formula & symmetry & system & functional & remark & result \\
\hline
AsIn2N & P-4m2 & -2% equibiaxial strain in (001) & DFT-PBEsol & - & mean carrier speed at the Fermi energy 3.163 10⁵ m/s; energy difference ΔE with respect to the unstrained lattice 5.059 meV/atom; avg. in-plane stress (+ = tension) -1.902 GPa \\
GdAu2 & P6/mmm & at 3 GPa & WC & doubtful & mean carrier speed at the Fermi energy 4.165 10⁵ m/s \\